Calculated properties

r2SCAN+rVV10 predicts that a surface W atom (bonded to H and 10 W; level with the adsorbate-free surface's top heavy atom; one of 4 alike) beside the adsorbed product of the step SiH3* → SiH2* + H* (earlier: SiH4 dissociates at its bond to H) on bare W(110) (coverage 0.88 per nm²) (remark: the product may have lower forms) has a bond length W-H of 1.89 Å, a shortest bond length W-W of 2.68 Å and a longest bond length W-W of 3.17 Å.